rhombohedral Y8Sn3SbTe4 [#166] / r2SCAN+rVV10 / enthalpy of formation -1.36 eV atom⁻¹